DFT results

Q: What does r²SCAN+rVV10 give for Pb₂Cd₂As₃P in C2?
A: The net magnetic moment is 0.00 μB/atom.

Q: What does DFT-r2SCAN give for IrB₂ in Pmmn?
A: The net magnetic moment is 0.00 μB/atom.